Simulation summary

| formula | space group | system | functional | calculated band gap [eV] |
|---|---|---|---|---|
| trigonal HfZrSnSe6 | #156 | - | rev-vdW-DF2 | 0.3 |
| Te2MoO9 | P-3m1 | at 6 GPa | PBE | 0.3 |
| tetragonal SnTiO4 | #109 | - | PBE | 1.7 |
| orthorhombic SiPBr | #46 | - | HSE06 | 1.6 |